crystal	system	method	d(Ga–O) for the bond to the leaving group [Å]	magnitude of the imaginary wavenumber [cm-1]
second transition state for Ga–O bond cleavage in the Ga₂O₃ cluster model Ga(OH)F(H₂O)-OGa(OH)₂(H₂O) by HF and H₃O⁺ in aqueous solution	3 further explicit waters, etchant at 1 mol/L, its parts already together, a path on which the metal first binds the new group; at this point: H transfer	B3LYP-D4/C-PCM	2.105	531
third transition state in the aqueous cleavage of the Ga-O bond of Ga(OH)2(H2O)-OZn(OH)(H2O)2 (a cluster model of an oxide of In, Ga, Zn or Sn, such as IGZO or ITO) by oxalic acid	3 further explicit waters, etchant at 1 mol/L, a path on which the metal first binds the new group; at this point: Ga-O breaks and H transfer	B3LYP-D4/C-PCM	2.578	124